Computed values

Crystal & Space group & System & Theory & Result \\
\hline
Mg3ZnIn2 & P4/mmm & - & rMS-RPBEl & computed band gap 0.00 eV \\
NaH3N3C3O3Cl & R3m & -0.75% biaxial strain in the (0001) plane & G0W0+BSE & binding energy of the lowest direct exciton 3.608 eV; energy of the lowest bright exciton 7.398 eV; refractive index at 589 nm with excitons 1.555 \\
CrMoRu & Imma & - & HSE12s & computed band gap 0.00 eV \\
BaMgAu2V2O8 & P-3 & - & PBEsol+U & hole mass (harmonic mean over directions) 1.520 m_e \\
SnPbGeCSi8 & P1 & - & DFT-HSE06 & formation energy 0.26 eV per atom \\
NiPdTi$_4$ & P4/mmm & - & DFT-r2SCAN & density of states within about 0.2 eV of the Fermi level 0.666 states/eV per atom \\
TaCuGa2 & P4/mmm & - & DFT-r2SCAN & elastic constant C13 109.0 GPa; elastic constant C33 269.9 GPa; elastic constant C44 83.51 GPa; Poisson's ratio (Hill average) 0.278; longitudinal speed of sound in a polycrystal 4.983 km/s; transverse speed of sound in a polycrystal 2.765 km/s \\
InGa6Sb5As2 & R3m & - & DFT-r2SCAN & density 5.486 g/cm³; mean distance to the nearest neighbour 2.582 Å; lattice constant a 4.292 Å; lattice constant c 73.54 Å; mean distance from the Sb site to its 4 nearest neighbours 2.651 Å \\